GaAs (space group F-43m), C replacing As at the Ga-core Frank partial of vacancy type, b = 1/3⟨111⟩, line direction ⟨110⟩, stacking fault on (111), lowest-energy core structure found, one defect per 16.0 Å of dislocation line by r2SCAN → d_min(C–X) in bulk, X = any neighboring atom, charge state -1 2.04 Å, Löwdin charge of C in the bulk, charge state -1 -0.75 e